Simulation summary

We ran DFT-PBEsol on hexagonal SrRhP in P6$_{3}$/mmc and found that its formation energy per atom is -0.94 eV per atom.
When monoclinic Cs$_{2}$Ni(PO$_{4}$)(OH) in P2$_{1}$/m is calculated with DFT (r2SCAN) (remark: the magnetic order is undecided), the net spin moment is 0.20 Bohr magnetons per atom.
We ran r2SCAN+D4 on rhombohedral zirconium oxysulfide in R$\bar{3}$m and found that its formation energy per atom is -2.76 eV per atom.
We ran DFT-PBE on monoclinic RbCr$_{2}$O$_{4}$ in C2/m and found that its atomic volume is 14.3 Å³/atom.
When orthorhombic Pa$_{3}$Au in Cccm is calculated with DFT (r2SCAN), the site magnetic moment (max.) is 0.23 μB, the saturation magnetization is 0.00 T and the magnitude of the spin polarisation P at the Fermi energy is 0.0 %.
We ran r2SCAN+rVV10 on tetragonal Rb$_{2}$SrBr$_{4}$ in I4/mmm and found that its calculated density is 3.25 g/cm^3, its E$_{compound}$ − E$_{competing}$ phases is 86 meV atom⁻¹ and its cohesive energy is 3.47 eV per atom.
We ran DFT-PBE on Ce3Si5P in P-62m and found that its formation energy per atom is -0.70 eV per atom.
We ran r2SCAN+rVV10 on triclinic TaNbS$_{2}$Cl$_{6}$ in P$\bar{1}$ and found that its net spin moment is 0.00 Bohr magnetons per atom.
When monoclinic Mn$_{6}$Fe$_{3}$Sb$_{8}$ in C2 is calculated with DFT (r2SCAN), the site magnetic moment (max.) is 3.82 μB, the saturation magnetization is 1.01 T, the magnitude of the spin polarisation P at the Fermi energy is 18 % and the energy of the lowest non-ferromagnetic order relative to the ferromagnetic state is 15 meV per magnetic atom.
We ran DFT (r2SCAN) on orthorhombic Li$_{2}$Be$_{2}$O$_{3}$ in Pnnm and found that its shear modulus G is 89.9 GPa and its modulus of elasticity is 226 GPa.
When orthorhombic SrPa$_{2}$O$_{6}$ in Immm (spin-unpolarized) is calculated with DFT (r2SCAN), the calculated density is 8.78 g/cm^3 and the cohesive energy is 7.34 eV per atom.
We ran r2SCAN+U on cubic SrMnF$_{6}$ in Fm$\bar{3}$m and found that its calculated density is 2.85 g/cm^3 and its E$_{compound}$ − E$_{competing}$ phases is 48 meV atom⁻¹. When SrMnF6 (BaGeF6 type, R-3m) is measured, the density is 4.43 g/cm³ (powder, X-ray density).